First-principles data

DD-r2SCAN run on alpha-quartz GeO₂, substitutional sulfur impurity at the oxygen site (S_O), net spin 1 μB at charge +1 and 0 μB at charge 0 (remark: the same atoms are lower as another defect; such values missed their lab check) finished: vertical emission energy if radiative (electron capture at charge +1) = 3.99 eV, vertical photoionization energy (electron release from charge 0) = 6.12 eV, vertical emission energy if radiative (hole capture at charge 0) = 1.70 eV, vertical photoionization energy (hole release from charge +1) = 3.84 eV
r2SCAN run on zincblende GaP, hydrogen interstitial (Hᵢ), net spin 1 μB at charge 0 and 0 μB at charge -1, in a metastable form at charge 0 (remark: one charge is never the lowest (negative U); such energies were too low in their lab check) finished: vertical emission energy if radiative (electron capture at charge 0) = 0.95 eV, vertical photoionization energy (electron release from charge -1) = 1.80 eV, vertical photoionization energy (hole release from charge 0) = 0.90 eV
r2SCAN run on 4H-SiC [P63mc], C on Si's site next to F on C's site, on the hexagonal site of Si and the quasi-cubic site of C, net spin 1 μB at charge +2 and 0 μB at charge +1 (remark: may be a broken-symmetry spin state; such energies were too low in their lab check) finished: vertical emission energy if radiative (electron capture at charge +2) = 0.91 eV, vertical photoionization energy (electron release from charge +1) = 1.73 eV, vertical emission energy if radiative (hole capture at charge +1) = 0.87 eV, vertical photoionization energy (hole release from charge +2) = 1.69 eV
HSE06 run on ferroelectric orthorhombic HfO₂, substitutional nitrogen impurity at the oxygen site (N_O), on the O site with 4 Hf neighbours at a mean 2.18 Å, net spin 0 μB at charge +5 and 1 μB at charge +4, in a metastable form at charge +4 (remark: it has rearranged away from the named sites; one charge is never the lowest (negative U); an unsure charge correction; a lower structure may be missing; such energies were too low in their lab check) finished: vertical emission energy if radiative (electron capture at charge +5) = 0.90 eV, vertical photoionization energy (electron release from charge +4) = 3.67 eV, vertical emission energy if radiative (hole capture at charge +4) = 2.41 eV, vertical photoionization energy (hole release from charge +5) = 5.19 eV
r2SCAN run on 2H-AlN, substitutional vanadium impurity at the aluminum site, net spin 0 μB at charge +2 and 1 μB at charge +1 (remark: such energies were too low in their lab check) finished: vertical emission energy if radiative (electron capture at charge +2) = 3.01 eV, vertical photoionization energy (electron release from charge +1) = 4.44 eV, vertical emission energy if radiative (hole capture at charge +1) = 0.46 eV, vertical photoionization energy (hole release from charge +2) = 1.89 eV
HISS run on β-Ga₂O₃ [No. 12], substitutional iridium impurity at the gallium site (Ir_Ga), on the Ga site with 6 O neighbours at a mean 2.00 Å, net spin 1 μB at charge +1 and 0 μB at charge 0 (remark: such values missed their lab check) finished: vertical emission energy if radiative (electron capture at charge +1) = 1.71 eV, vertical photoionization energy (electron release from charge 0) = 3.43 eV
HISS run on anatase TiO2 [I41/amd], vacancy of Ti, net spin 2 μB at charge 0 and 1 μB at charge -1, in a metastable form at charge 0 (remark: one charge is never the lowest (negative U); such values missed their lab check) finished: vertical emission energy if radiative (electron capture at charge 0) = 0.52 eV
HISS run on orthorhombic Si₂N₂O [No. 36], substitutional iron impurity at the silicon site (Fe_Si), net spin 5 μB at charge -1 and 4 μB at charge -2 (remark: such values missed their lab check) finished: vertical emission energy if radiative (electron capture at charge -1) = 1.68 eV, vertical photoionization energy (electron release from charge -2) = 3.35 eV, vertical emission energy if radiative (hole capture at charge -2) = 4.08 eV, vertical photoionization energy (hole release from charge -1) = 5.75 eV
HISS run on wurtzite ZnO, substitutional tellurium impurity at the oxygen site (Te_O), net spin 1 μB at charge +1 and 0 μB at charge 0 (remark: such values missed their lab check) finished: vertical emission energy if radiative (electron capture at charge +1) = 1.43 eV, vertical photoionization energy (electron release from charge 0) = 2.86 eV, vertical emission energy if radiative (hole capture at charge 0) = 0.61 eV, vertical photoionization energy (hole release from charge +1) = 2.03 eV
HISS run on monoclinic ZrO₂ [No. 14], substitutional carbon impurity at the oxygen site (C_O), on the O site with 3 Zr neighbours at a mean 2.09 Å, net spin 2 μB at charge +2 and 1 μB at charge +1, in a metastable form at charge +1 (remark: one charge is never the lowest (negative U); the spin is unsure; the host also self-traps holes; such values missed their lab check) finished: vertical emission energy if radiative (hole capture at charge +1) = 2.49 eV, vertical photoionization energy (hole release from charge +2) = 4.76 eV
r2SCAN run on diamond cubic Si [No. 227], carbon–platinum defect pair (Cᵢ–Pt_Si), net spin 1 μB at charge +1 and 0 μB at charge 0, in a metastable form at charge 0 (remark: the same atoms are lower as another defect; a lower electronic state was found; such energies were too low in their lab check) finished: vertical emission energy if radiative (electron capture at charge +1) = 0.51 eV, vertical photoionization energy (electron release from charge 0) = 0.64 eV, vertical emission energy if radiative (hole capture at charge 0) = 0.14 eV, vertical photoionization energy (hole release from charge +1) = 0.27 eV
HISS run on diamond-cubic Ge [No. 227], tin–nitrogen defect pair (Sn_Ge–N_Ge), net spin 1 μB at charge 0 and 0 μB at charge -1 (remark: such values missed their lab check) finished: vertical emission energy if radiative (electron capture at charge 0) = 0.18 eV, vertical photoionization energy (electron release from charge -1) = 0.91 eV, vertical emission energy if radiative (hole capture at charge -1) = 0.15 eV, vertical photoionization energy (hole release from charge 0) = 0.89 eV